| formula | case | method | remark | isotropic ²⁷Al hyperfine coupling a [MHz] | axial ²⁷Al hyperfine coupling b (A∥ = a + 2b) [MHz] |
|---|---|---|---|---|---|
| α-Al₂O₃ | (Si_Al–V_O) defect complex, charge -2, spin 1/2, about C1 symmetry, nucleus: Al with 5 O at 1.88 to 2.06 Å, 2.29 Å from the atom with the most spin | PBEsol on HSE06 geometries | the isotropic part lacks core polarization | 29.8 | 3.59 |
| 2H-AlN | V_N, charge 0, spin 1/2, about Cs symmetry, nucleus: Al with 4 N at 1.88 to 1.90 Å, 5.89 Å from the atom with the most spin, mean of 2 alike | DD-PBE0 on HSE06 geometries | the isotropic part lacks core polarization | 9.90 | 1.02 |